{"compound": "CaCo2AsN", "space_group": "Cmcm", "method": "r²SCAN", "ρλ figure of merit along the worst transport axis [×10⁻¹⁶ Ω m²]": 33.1}